Simulation summary

When indium-doped SiGe (F-43m) with a dopant concentration of 7.3×10²⁰ atoms/cm³ (3.12% of the silicon replaced) (ordered alloy, periodically repeated neutral dopants, lattice constants fixed at the undoped r2SCAN values, no SOC) is calculated with r²SCAN (remark: not checked against measurements), the Fermi level below the valence band edge (undoped host with as many holes in rigid bands) is 0.296 eV and the density of states at the Fermi level (undoped host with as many holes in rigid bands) is 4e+21 per eV per cm³.

We ran TASK on r2SCAN geometries on Si3Ge:B (P-4m2, [B] = 7.5×10²⁰ cm⁻³, 6.25% of Ge sites) (ordered alloy, periodically repeated neutral dopants, lattice constants fixed at the undoped r2SCAN values, no SOC) (remark: not checked against measurements) and found that its Fermi level below the valence band edge is 0.309 eV and its Fermi level below the conduction band edge is 1.075 eV.

When 2H-phase MoTe2 (P63/mmc) with 3.12% Nb-for-Mo substitution (dopant concentration 4.1×10²⁰ cm⁻³) (layered crystal in bulk form, neutral dopant superlattice, r2SCAN+rVV10 cell parameters of the undoped host, SOC excluded) is calculated with r2SCAN on r2SCAN+rVV10 geometries (remark: not checked against measurements; the sampled k-points may miss some valleys), the Fermi level below the valence band edge (undoped host with as many holes in jellium) is 0.120 eV.

We ran HSE06 on r2SCAN geometries on InP (F-43m) with Si on 3.7% of the P sites (7.3×10²⁰ cm⁻³) (periodic array of neutral dopants, at the undoped r2SCAN+rVV10 lattice, no spin-orbit coupling) (remark: not checked against measurements) and found that its Fermi level below the valence band edge (undoped host with as many holes in rigid bands) is 0.204 eV and its density of states at the Fermi level (undoped host with as many holes in rigid bands) is 5.5e+21 per eV per cm³.

When InAs (F-43m) with Cd on 3.7% of the In sites (6.6×10²⁰ cm⁻³) (periodic array of neutral dopants, at the undoped r2SCAN+rVV10 lattice, no spin-orbit coupling) is calculated with TASK on r2SCAN geometries (remark: not checked against measurements), the Fermi level below the valence band edge is 0.205 eV and the Fermi level below the conduction band edge is 0.846 eV.

We ran r2SCAN on r2SCAN+rVV10 geometries on 2H-phase WS2 (P63/mmc) with 1% P-for-S substitution (dopant concentration 3.7×10²⁰ cm⁻³) (layered crystal in bulk form, neutral dopant superlattice, r2SCAN+rVV10 cell parameters of the undoped host, SOC excluded) (remark: not checked against measurements) and found that its Fermi level below the valence band edge (undoped host with as many holes in jellium) is 0.268 eV.

When magnesium-doped GaAs (F-43m) with a dopant concentration of 6.9×10²⁰ atoms/cm³ (3.12% of the gallium replaced) (periodically doped with neutral impurities, r2SCAN cell parameters from before doping, excluding SOC) is calculated with TASK on r2SCAN geometries (remark: not checked against measurements), the Fermi level below the valence band edge is 0.221 eV and the Fermi level below the conduction band edge is 1.781 eV.

When 2H-WSe2 (P63/mmc) with P on 1.56% of the Se sites (5.0×10²⁰ cm⁻³) (bulk layered crystal, periodic array of neutral dopants, at the undoped r2SCAN+rVV10 lattice, no spin-orbit coupling) is calculated with r2SCAN on r2SCAN+rVV10 geometries (remark: not checked against measurements; the sampled k-points may miss some valleys), the Fermi level below the valence band edge (undoped host with as many holes in jellium) is 0.257 eV.

When boron-doped SiGe (F-43m) with a dopant concentration of 7.3×10²⁰ atoms/cm³ (3.12% of the germanium replaced) (ordered alloy, periodically repeated neutral dopants, lattice constants fixed at the undoped r2SCAN values, no SOC) is calculated with r²SCAN (remark: not checked against measurements), the Fermi level below the valence band edge (undoped host with as many holes in rigid bands) is 0.296 eV and the density of states at the Fermi level (undoped host with as many holes in rigid bands) is 4e+21 per eV per cm³.

We ran HSE06 on r2SCAN+rVV10 geometries on 2H-MoS2 (P63/mmc) with As on 6.25% of the S sites (2.3×10²¹ cm⁻³) (bulk layered crystal, periodic array of neutral dopants, at the undoped r2SCAN+rVV10 lattice, no spin-orbit coupling) (remark: not checked against measurements) and found that its Fermi level below the valence band edge (undoped host with as many holes in jellium) is 0.745 eV.

We ran LAK on r2SCAN geometries on SiGe (F-43m) with In on 3.7% of the Si sites (8.7×10²⁰ cm⁻³) (ordered alloy, periodic array of neutral dopants, at the undoped r2SCAN lattice, no spin-orbit coupling) (remark: not checked against measurements) and found that its Fermi level below the valence band edge (undoped host with as many holes in jellium) is 0.320 eV.

We ran r²SCAN on 4H-SiC (P63mc) with Ga on 2.08% of the Si sites (1.0×10²¹ cm⁻³) (periodic array of neutral dopants, site beside 4 C (hexagonal), at the undoped r2SCAN lattice, site symmetry 3m, no spin-orbit coupling) (remark: not checked against measurements; another form is close in energy, and other methods may prefer it) and found that its Fermi level below the valence band edge is 0.140 eV and its Fermi level below the conduction band edge is 2.735 eV.

We ran HSE06 on r2SCAN geometries on Si3Ge (P-4m2) at a substitutional B doping level of 1.5×10²¹/cm³ (12.5% of Ge positions) (ordered alloy, periodically repeated neutral dopants, lattice constants fixed at the undoped r2SCAN values, no SOC) (remark: not checked against measurements) and found that its Fermi level below the valence band edge is 0.414 eV and its Fermi level below the conduction band edge is 1.292 eV.

When SiGe (F-43m) with Al on 6.25% of the Si sites (1.5×10²¹ cm⁻³) (ordered alloy, periodic array of neutral dopants, at the undoped r2SCAN lattice, no spin-orbit coupling) is calculated with TASK on r2SCAN geometries (remark: not checked against measurements), the Fermi level below the valence band edge (undoped host with as many holes in rigid bands) is 0.501 eV and the density of states at the Fermi level (undoped host with as many holes in rigid bands) is 5e+21 per eV per cm³.

When Si3Ge:Al (P-4m2, [Al] = 3.8×10²⁰ cm⁻³, 1.04% of Si sites) (ordered alloy, periodic array of neutral dopants, site beside 2 Si and 2 Ge, at the undoped r2SCAN lattice, site symmetry mm2, no spin-orbit coupling) is calculated with r²SCAN (remark: not checked against measurements; another form is close in energy, and other methods may prefer it), the Fermi level below the valence band edge (undoped host with as many holes in jellium) is 0.187 eV.

When 3C-SiC (F-43m) containing 3.0×10²¹ cm⁻³ of substitutional In_Si (6.25% of the Si sublattice) (periodically doped with neutral impurities, r2SCAN cell parameters from before doping, excluding SOC) is calculated with TASK on r2SCAN geometries (remark: not checked against measurements), the Fermi level below the valence band edge (undoped host with as many holes in rigid bands) is 0.274 eV and the density of states at the Fermi level (undoped host with as many holes in rigid bands) is 1.5e+22 per eV per cm³.

When zinc-doped GaAs (F-43m) with a dopant concentration of 3.4×10²⁰ atoms/cm³ (1.56% of the gallium replaced) (periodically doped with neutral impurities, r2SCAN cell parameters from before doping, excluding SOC) is calculated with LAK on r2SCAN geometries (remark: not checked against measurements), the Fermi level below the valence band edge (undoped host with as many holes in rigid bands) is 0.141 eV and the density of states at the Fermi level (undoped host with as many holes in rigid bands) is 3.7e+21 per eV per cm³.

We ran HSE06 on r2SCAN geometries on Si:Al (Fd-3m, [Al] = 3.9×10²⁰ cm⁻³, 0.781% of Si sites) (periodically doped with neutral impurities, r2SCAN cell parameters from before doping, excluding SOC) (remark: not checked against measurements) and found that its Fermi level below the valence band edge is 0.158 eV and its Fermi level below the conduction band edge is 1.228 eV.

We ran LAK on r2SCAN geometries on Si3Ge (P-4m2) with Al on 2.08% of the Si sites (7.5×10²⁰ cm⁻³) (ordered alloy, periodic array of neutral dopants, site beside 2 Si and 2 Ge, at the undoped r2SCAN lattice, site symmetry mm2, no spin-orbit coupling) (remark: not checked against measurements; another form is close in energy, and other methods may prefer it) and found that its Fermi level below the valence band edge is 0.256 eV and its Fermi level below the conduction band edge is 1.129 eV.

When 2H-phase WS2 (P63/mmc) with 1.56% N-for-S substitution (dopant concentration 5.7×10²⁰ cm⁻³) (layered crystal in bulk form, neutral dopant superlattice, r2SCAN+rVV10 cell parameters of the undoped host, SOC excluded) is calculated with TASK on r2SCAN+rVV10 geometries (remark: not checked against measurements), the Fermi level below the valence band edge (undoped host with as many holes in rigid bands) is 0.371 eV and the density of states at the Fermi level (undoped host with as many holes in rigid bands) is 2.5e+21 per eV per cm³.

We ran LAK on r2SCAN+rVV10 geometries on 2H-phase WS2 (P63/mmc) with 2.08% As-for-S substitution (dopant concentration 7.7×10²⁰ cm⁻³) (layered crystal in bulk form, neutral dopant superlattice, r2SCAN+rVV10 cell parameters of the undoped host, SOC excluded) (remark: not checked against measurements) and found that its Fermi level below the valence band edge (undoped host with as many holes in jellium) is 0.437 eV.

When B-substituted 4H-SiC (P63mc, 2.08% of Si atoms replaced, dopant density 1.0×10²¹ cm⁻³) (charge-neutral periodic doping, hexagonal site bonded to 4 carbon atoms, cell fixed to the undoped r2SCAN lattice, dopant site symmetry 3m, no spin-orbit interaction) is calculated with LAK on r2SCAN geometries (remark: not checked against measurements; another form is close in energy, and other methods may prefer it), the Fermi level below the valence band edge (undoped host with as many holes in rigid bands) is 0.165 eV and the density of states at the Fermi level (undoped host with as many holes in rigid bands) is 9.2e+21 per eV per cm³.

When Be-doped InP (F-43m, 6.25% of In sites substituted, 1.2×10²¹ cm⁻³) (ordered neutral dopants, r2SCAN+rVV10 lattice parameters of the pristine host, spin-orbit coupling neglected) is calculated with HSE06 on r2SCAN geometries (remark: not checked against measurements), the Fermi level below the valence band edge (undoped host with as many holes in rigid bands) is 0.284 eV and the density of states at the Fermi level (undoped host with as many holes in rigid bands) is 6.8e+21 per eV per cm³.

When thallium-doped SiGe (F-43m) with a dopant concentration of 7.3×10²⁰ atoms/cm³ (3.12% of the germanium replaced) (ordered alloy, periodically repeated neutral dopants, lattice constants fixed at the undoped r2SCAN values, no SOC) is calculated with TASK on r2SCAN geometries (remark: not checked against measurements), the Fermi level below the valence band edge (undoped host with as many holes in jellium) is 0.329 eV.

When 2H-WSe2 (P63/mmc) with Nb on 2% of the W sites (3.2×10²⁰ cm⁻³) (bulk layered crystal, periodic array of neutral dopants, at the undoped r2SCAN+rVV10 lattice, no spin-orbit coupling) is calculated with LAK on r2SCAN+rVV10 geometries (remark: not checked against measurements), the Fermi level below the valence band edge (undoped host with as many holes in rigid bands) is 0.207 eV and the density of states at the Fermi level (undoped host with as many holes in rigid bands) is 2.4e+21 per eV per cm³.

We ran HSE06 on r2SCAN geometries on Si3Ge:B (P-4m2, [B] = 3.8×10²⁰ cm⁻³, 3.12% of Ge sites) (ordered alloy, periodically repeated neutral dopants, lattice constants fixed at the undoped r2SCAN values, no SOC) (remark: not checked against measurements) and found that its Fermi level below the valence band edge (undoped host with as many holes in rigid bands) is 0.180 eV and its density of states at the Fermi level (undoped host with as many holes in rigid bands) is 3.4e+21 per eV per cm³.

When 2H-MoSe2 (P63/mmc) with Nb on 3.12% of the Mo sites (5.0×10²⁰ cm⁻³) (bulk layered crystal, periodic array of neutral dopants, at the undoped r2SCAN+rVV10 lattice, no spin-orbit coupling) is calculated with LAK on r2SCAN+rVV10 geometries (remark: not checked against measurements; the sampled k-points may miss some valleys), the Fermi level below the valence band edge is 0.216 eV and the Fermi level below the conduction band edge is 1.248 eV.

When 2H-WSe2 (P63/mmc) with Nb on 4.17% of the W sites (6.7×10²⁰ cm⁻³) (bulk layered crystal, periodic array of neutral dopants, at the undoped r2SCAN+rVV10 lattice, no spin-orbit coupling) is calculated with TASK on r2SCAN+rVV10 geometries (remark: not checked against measurements; the sampled k-points may miss some valleys), the Fermi level below the valence band edge is 0.269 eV and the Fermi level below the conduction band edge is 1.617 eV.

When SiGe (F-43m) with Ga on 3.12% of the Si sites (7.3×10²⁰ cm⁻³) (ordered alloy, periodic array of neutral dopants, at the undoped r2SCAN lattice, no spin-orbit coupling) is calculated with r²SCAN (remark: not checked against measurements), the Fermi level below the valence band edge (undoped host with as many holes in rigid bands) is 0.296 eV and the density of states at the Fermi level (undoped host with as many holes in rigid bands) is 4e+21 per eV per cm³.

When Ge (Fd-3m) with In on 1.56% of the Ge sites (6.8×10²⁰ cm⁻³) (periodic array of neutral dopants, at the undoped r2SCAN lattice, no spin-orbit coupling, conduction band edge taken at L) is calculated with HSE06 on r2SCAN geometries (remark: not checked against measurements), the Fermi level below the valence band edge is 0.311 eV and the Fermi level below the conduction band edge is 0.953 eV.

We ran HSE06 on r2SCAN geometries on germanium-doped InAs (F-43m) with a dopant concentration of 5.6×10²⁰ atoms/cm³ (3.12% of the arsenic replaced) (ordered neutral dopants, r2SCAN+rVV10 lattice parameters of the pristine host, spin-orbit coupling neglected) (remark: not checked against measurements) and found that its Fermi level below the valence band edge (undoped host with as many holes in jellium) is 0.193 eV.

We ran LAK on r2SCAN+rVV10 geometries on 2H-WS2 (P63/mmc) with Ta on 3.12% of the W sites (5.7×10²⁰ cm⁻³) (bulk layered crystal, periodic array of neutral dopants, at the undoped r2SCAN+rVV10 lattice, no spin-orbit coupling) (remark: not checked against measurements) and found that its Fermi level below the valence band edge is 0.335 eV and its Fermi level below the conduction band edge is 1.487 eV.